W-Pt-Cu compound WPt$_{2}$Cu (No. 123), (100) plane strained biaxially by -0.75%
functional: r²SCAN
DOS within ~0.2 eV of E$_{F}$: 0.429 states/eV per atom
mean Fermi velocity ⟨v$_{F}$⟩: 5.740 10⁵ m/s
E$_{strain}$: 2.186 meV atom⁻¹
mean biaxial stress (tension positive): -3.416 GPa

DyCu4In (F-43m)
functional: PBEsol+SOC
DOS within ~0.2 eV of E$_{F}$: 1.315 states/eV per atom

Ca-Pd-Ga compound Ca$_{2}$Pd$_{3}$Ga (No. 166)
functional: HSE06
DOS within ~0.2 eV of E$_{F}$: 0.348 states/eV per atom
Voigt–Reuss–Hill shear modulus: 35.30 GPa
Hill Young's modulus E$_{H}$: 93.31 GPa
single-crystal elastic constant C11: 145.8 GPa
single-crystal elastic constant C12: 49.93 GPa
single-crystal elastic constant C13: 56.51 GPa

Sr-Mg-Al compound SrMgAl$_{3}$ (No. 119)
functional: r²SCAN
DOS within ~0.2 eV of E$_{F}$: 0.254 states/eV per atom

titanium molybdenum tantalum silicide (TiMo$_{2}$TaSi$_{4}$) (No. 25), under uniaxial strain of +3% in the [010] direction, other dimensions fixed
functional: LDA
DOS within ~0.2 eV of E$_{F}$: 0.471 states/eV per atom

WNbS$_{2}$Se$_{2}$ (No. 160)
functional: LDA
DOS within ~0.2 eV of E$_{F}$: 0.464 states/eV per atom

SrCaCuGa (Amm2), on the lattice of SrCaPdGa
functional: PBEsol
DOS within ~0.2 eV of E$_{F}$: 0.814 states/eV per atom
mean Fermi velocity ⟨v$_{F}$⟩: 3.841 10⁵ m/s
orientationally averaged unscreened plasma frequency: 4.162 eV
direction-averaged ρλ: 14.45 10⁻¹⁶ Ω m²

Nb$_{4}$GeC$_{2}$Sb (No. 187)
functional: HSE03
DOS within ~0.2 eV of E$_{F}$: 0.459 states/eV per atom

iron cobalt germanide (Fe$_{2}$Co$_{3}$Ge) (No. 164), under uniaxial strain of -2% in the [0001] direction
functional: PBEsol
DOS within ~0.2 eV of E$_{F}$: 0.858 states/eV per atom
spin polarization around the Fermi energy: -54.70 %
maximum local spin moment: 2.751 μ_B
E$_{strain}$: 4.857 meV atom⁻¹
σ (uniaxial, tension positive): -6.926 GPa

AgPdIn2Bi2 (F222)
functional: PBEsol+SOC
DOS within ~0.2 eV of E$_{F}$: 0.430 states/eV per atom

platinum silicide (Pt$_{3}$Si$_{2}$) (No. 166), lattice parameters set to Co$_{3}$Si$_{2}$ values
functional: r²SCAN+rVV10
DOS within ~0.2 eV of E$_{F}$: 0.289 states/eV per atom

Y-Co-In compound YCoIn$_{5}$ (No. 123)
functional: HSE06
DOS within ~0.2 eV of E$_{F}$: 0.303 states/eV per atom

MgGe$_{2}$HgTe$_{4}$ (No. 10), lattice parameters set to MgSn$_{2}$HgTe$_{4}$ values
functional: vdW-DF3-opt1
DOS within ~0.2 eV of E$_{F}$: 0.281 states/eV per atom

Y-Ru-Ni compound Y$_{3}$Ru$_{2}$Ni (No. 123), +2% biaxial strain in (110), no Poisson relaxation
functional: PBEsol
DOS within ~0.2 eV of E$_{F}$: 0.460 states/eV per atom
E$_{strain}$: 11.36 meV atom⁻¹
mean biaxial stress (tension positive): 4.580 GPa

Fe-Cu compound Fe$_{4}$Cu$_{5}$ (No. 139)
functional: rVV10
DOS within ~0.2 eV of E$_{F}$: 0.662 states/eV per atom
spin polarization around the Fermi energy: -40.32 %
maximum local spin moment: 2.389 μ_B

Ba-Sr-Cu compound Ba$_{2}$Sr$_{2}$Cu (No. 123)
functional: HSE06
DOS within ~0.2 eV of E$_{F}$: 0.909 states/eV per atom